* RbBS2, (11-20) slab, about 8 Å thick: hybrid DFT (HSE06) ionization potential (IP) 4.7 eV
* ordered AuBr0.5I0.5 (space group P4_2cm, tetragonal), ultrathin sheet, 1 layer: r²SCAN+D3(BJ) (remark: doubtful) ionization potential (IP) 5.0 eV
* NaBTiO4 (space group I-4, tetragonal), (100) surface, 7.4 Å film: DFT-PBEsol ionization potential (IP) 5.2 eV
* Ag2CdSiTe4 (space group I-42m, tetragonal), (100) surface, 9.4 Å film: MS-PBEl ionization potential (IP) 5.2 eV
* ScSbO4 (space group P2_1/c, monoclinic), (001) surface, 13.2 Å film: DFT-PBEsol ionization potential (IP) 6.9 eV
* InGa5TeSe5 (space group Cm, monoclinic), ultrathin sheet, 2 layers: rVV10 (remark: doubtful) ionization potential (IP) 5.4 eV
* K2YO6I (space group Fm-3m), (110) surface, 8.7 Å film: hybrid DFT (HSE06) ionization potential (IP) 6.4 eV
* InGa3Se3S, V_S^{0} defect in a sheet, 48-atom cell: hybrid DFT (HSE06) (remark: doubtful) ionization potential (IP) 5.8 eV
* Sr2MgBi2 (space group Cmc2_1, orthorhombic), (110) surface, 4.7 Å film: DFT-PBEsol ionization potential (IP) 3.8 eV
* LaI3 (space group Cmcm, orthorhombic), ultrathin sheet, 2 layers: TASK ionization potential (IP) 6.3 eV
* Cu2HfS2Se (space group C2/m, monoclinic), (001) surface, 6.6 Å film: r²SCAN+rVV10 ionization potential (IP) 4.5 eV
* ScPoBr (space group Pmmn, orthorhombic), ultrathin sheet, 1 layer: HSE06+D3 ionization potential (IP) 5.0 eV
* SnO2 (space group Fd-3m, cubic), (001) surface, 9.0 Å film: DFT (r2SCAN) ionization potential (IP) 6.5 eV; vs experiment: SnO2 (P42/mnm): ionisation energy = 7.9 eV
* MgCd2Cl6 (space group C2/m, monoclinic), ultrathin sheet, 1 layer: r²SCAN+D4 ionization potential (IP) 8.3 eV
* CaPtH4 (space group Immm, orthorhombic), (110) surface, 12.0 Å film: DFT (LDA) ionization potential (IP) 5.6 eV
* PtGeS (space group Pca2_1, orthorhombic), (100) surface, 11.7 Å film: DFT (LDA) ionization potential (IP) 5.2 eV
* Mg2GeSiO6 (space group P2_1/c, monoclinic), (010) surface, 10.1 Å film: DFT-PBEsol ionization potential (IP) 6.4 eV
* YNbN2 (space group P63/mmc), (11-20) surface, 7.9 Å film: HISS ionization potential (IP) 3.2 eV
* BaO6Cl2 (space group Fdd2, orthorhombic), (010) surface, 6.7 Å film: hybrid DFT (HSE06) ionization potential (IP) 8.2 eV
* In2NAs (space group Pmc2_1, orthorhombic), (110) surface, 6.7 Å film: DFT (r2SCAN) ionization potential (IP) 5.3 eV
* ThIrBi (space group F-43m, cubic), (110) surface, 4.8 Å film: DFT-PBEsol ionization potential (IP) 3.4 eV
* IrSbTe (space group P2_13, cubic), (001) surface, 9.6 Å film: DFT (r2SCAN) ionization potential (IP) 4.9 eV
* TlF (space group Pmmn), (010) surface, 4.4 Å film: WC ionization potential (IP) 5.9 eV
* Mg3N2 (space group P6_3/mmc, hexagonal), (10-10) surface, 12.0 Å film: vdW-DF-cx ionization potential (IP) 3.5 eV